Simulation summary

At the HSE06 + spin-orbit coupling level, electron transport in Sr2SnS3 [Immm] shows a 600 K Seebeck coefficient when doped to 1e+18 carriers per cubic centimeter of -620 μV/K, a 600 K Seebeck coefficient when doped to 1e+19 carriers per cubic centimeter of -422 μV/K, a 600 K Seebeck coefficient when doped to 1e+20 carriers per cubic centimeter of -232 μV/K and a 600 K Seebeck coefficient when doped to 1e+21 carriers per cubic centimeter of -71 μV/K.